crystal & space group & case & functional & remark & result \\
\hline
orthorhombic Al$_6$Re & Cmcm & Re self-interstitial (Re$_\text{i}$) & DFT-r2SCAN & not checked against measurements; a lower path may exist & migration volume (along a) -3.1 Å³; Vineyard attempt frequency (along a) 0.88 THz; magnitude of the saddle's imaginary frequency (along a) 1.0 THz \\
hexagonal Al$_3$Ir & P6$_3$/mmc & substitutional Al on the Ir sublattice paired with a single Ir vacancy & DFT-r2SCAN & not checked against measurements; its lowest form is Al vacancy plus 2 × Al on Ir's site; a lower path may exist; may depend on the cell's size; may not be converged with the cell's size; the crystal distorts easily, so it may depend on the cell & migration volume (along c) -5.7 Å³; magnitude of the saddle's imaginary frequency (along c) 1.6 THz \\